| Crystal | Space group | Theory | Result | experiment |
|---|---|---|---|---|
| Rh4Np3P4 | Immm, orthorhombic | r2SCAN meta-GGA | volume magnetization μ0M 0.24 T; spin polarization of the density of states at the Fermi level 8 % | - |
| Fe2V4Zr3 | P-1, triclinic | r2SCAN meta-GGA | volume magnetization μ0M 0.023 T; spin polarization of the density of states at the Fermi level -33 % | - |
| Ga2Mn5Si | I4/mmm, tetragonal | r2SCAN meta-GGA | volume magnetization μ0M 0.76 T; spin polarization of the density of states at the Fermi level -21 % | - |
| CrFeRh4Ga2 | P4/mmm | r2SCAN meta-GGA | volume magnetization μ0M 0.87 T; spin polarization of the density of states at the Fermi level 91 % | - |
| Ni2Sc5Y2 | Cmce, orthorhombic | r2SCAN meta-GGA | volume magnetization μ0M 0.12 T; spin polarization of the density of states at the Fermi level 6 % | - |
| NpRbSe2 | R-3m, rhombohedral | r2SCAN+rVV10 | volume magnetization μ0M 0.36 T | - |
| CuCs2F4 | Cmce, orthorhombic | r2SCAN meta-GGA | volume magnetization μ0M 0.085 T | - |
| TaGdNaKO5 | P4/nmm, tetragonal | r2SCAN meta-GGA | volume magnetization μ0M 0.62 T | - |
| CuCo3Sc4 | P4/mmm, tetragonal | r2SCAN meta-GGA | volume magnetization μ0M 0.12 T; spin polarization of the density of states at the Fermi level 18 % | - |
| RbMnVI6 | C2 | r2SCAN+U+rVV10 | volume magnetization μ0M 0.22 T | - |
| PaAc2Cs2S6 | C2/m, monoclinic | r2SCAN+rVV10 | volume magnetization μ0M 0.030 T | - |
| Pu2Se3 | Pnma, orthorhombic | r2SCAN+rVV10 | volume magnetization μ0M 0.91 T; spin polarization of the density of states at the Fermi level 100 % | - |
| Sn2NpGaBr8 | P2/m, monoclinic | r2SCAN+U | volume magnetization μ0M 0.11 T | - |
| Np3NaK4O8 | R-3m, rhombohedral | r2SCAN+U | volume magnetization μ0M 0.43 T; spin polarization of the density of states at the Fermi level 100 % | - |
| AlY4Sb | F-43m, cubic | r2SCAN meta-GGA | volume magnetization μ0M 0.044 T; spin polarization of the density of states at the Fermi level -14 % | - |
| RhMn3P2 | Pmc21, orthorhombic | r2SCAN meta-GGA | volume magnetization μ0M 0.63 T; spin polarization of the density of states at the Fermi level 18 % | - |
| CuFeCr4Se8 | F-43m | r2SCAN meta-GGA | volume magnetization μ0M 0.29 T | - |
| In4La3Ca | P4/mmm, tetragonal | r2SCAN meta-GGA | volume magnetization μ0M 0.022 T; spin polarization of the density of states at the Fermi level -4 % | - |
| Os2KRbO8 | I-4m2, tetragonal | r2SCAN meta-GGA | volume magnetization μ0M 0.096 T | - |
| Mn3Y2Ge4 | Cmce, orthorhombic | r2SCAN meta-GGA | volume magnetization μ0M 0.24 T; spin polarization of the density of states at the Fermi level 0.0 % | - |
| Ir2LaBa3O9 | P63/mmc, hexagonal | r2SCAN meta-GGA | volume magnetization μ0M 0.049 T; spin polarization of the density of states at the Fermi level -70 % | - |
| Cr5InSe8 | C2/m, monoclinic | r2SCAN meta-GGA | volume magnetization μ0M 0.58 T | - |
| K2NaNpO4 | P2/m | r2SCAN meta-GGA | volume magnetization μ0M 0.18 T | - |
| C12H14CoN4O6S2 | P21/c, monoclinic | r2SCAN+rVV10 | volume magnetization μ0M 0.082 T | - |
| In3ZrSc12 | P4/mmm, tetragonal | r2SCAN meta-GGA | volume magnetization μ0M 0.15 T; spin polarization of the density of states at the Fermi level 46 % | - |
| MnBaF6 | R-3, rhombohedral | r2SCAN+U | volume magnetization μ0M 0.30 T | - |
| FeCaTeO6 | P-31c, trigonal | r2SCAN+U | volume magnetization μ0M 0.41 T | - |
| URhGeO | P4/nmm | r2SCAN meta-GGA | volume magnetization μ0M 0.45 T; spin polarization of the density of states at the Fermi level 69 % | - |
| GaFeNi2 | P4/mmm, tetragonal | r2SCAN meta-GGA | volume magnetization μ0M 0.98 T; spin polarization of the density of states at the Fermi level -9 % | GaFeNi2 (orthorhombic martensite): saturation moment per atom = 0.792 μB (5 K) |
| IrLaSbO6 | P312, trigonal | r2SCAN meta-GGA | volume magnetization μ0M 0.093 T | - |
| Cs2AgPu3O12 | R-3m | r2SCAN+U | volume magnetization μ0M 0.036 T | - |
| CoSc6Sb2 | P-62m, hexagonal | r2SCAN meta-GGA | volume magnetization μ0M 0.20 T; spin polarization of the density of states at the Fermi level 39 % | - |